A neutral F interstitial in CaInVF6 [P312] (27-atom cell) was studied in PBEsol, where its net μ_spin per cell equals 5 Bohr magnetons and its maximum local spin moment equals 1.353 Bohr magnetons.
B4AlSb2PAs2 [Imm2] was studied in r2SCAN, where its enthalpy of formation equals 0.1 eV/atom.
The (11-20) surface of Ti3MoC4 [R-3m] (6.1 Å film) was studied in r²SCAN+rVV10, where its calculated bandgap equals 0.0 eV.
The (110) face of Al2Ag5 [I4/mmm] (slab thickness = 4.3 Å) was studied in PBEsol (remark: doubtful), where its electronic density of states near the Fermi level (within about 0.2 eV) equals 0.421 states/eV per atom.
The (100) face of Ga2STe2 [Imm2] (slab thickness = 12.3 Å) was studied in HSE06, where its IP equals 6.1 eV.
Cl replacing Se (ClSe) (site 4 of 4) in Pt2SnTiSe8 [P-1] (substituted fraction x = 1/16) was studied in r²SCAN+rVV10, where its electronic density of states near the Fermi level (within about 0.4 eV) equals 0.230 states/eV per atom.
Li7KO4 [P-43m] was studied in r2SCAN, where its reciprocal of the direction-averaged inverse hole effective mass equals 3.157 m0.
V11Ir [Immm] was studied in SevenNet-0 (machine-learned potential), where its bulk modulus B equals 211 GPa.